G0W0@ωB97X-D3(BJ)//ωB97X-D3(BJ) predicts that gaseous CHFClBr (name: bromochlorofluoromethane) (remark: not checked against measurements) has an ionization energy of occupied level 9, counted from the highest, degenerate levels grouped of 22.2 eV, an ionization energy of occupied level 10, counted from the highest, degenerate levels grouped of 25.6 eV, an ionization energy of occupied level 11, counted from the highest, degenerate levels grouped of 27.7 eV and an ionization energy of occupied level 12, counted from the highest, degenerate levels grouped of 39.1 eV.